Computed values

When a (11-20)-oriented surface of AlCTaTi (space group No. 164) (7.7 Å thin film) is calculated with GGA-PBE, the DOS within ~0.2 eV of EF is 0.625 states/eV per atom.